First-principles data

1. Ga1 N4 Sc2 Y1 (space group Cm, monoclinic): GGA-PBEsol me* 0.30 m0
2. LiBO2 (space group P21/c): r2SCAN meta-GGA me* 0.63 m0
3. ordered SrZr0.5Ti0.5O3 (space group Amm2, orthorhombic): GGA-PBE (remark: doubtful) me* 0.80 m0
4. MgSn5O6 (space group P4mm): r2SCAN+rVV10 me* 0.37 m0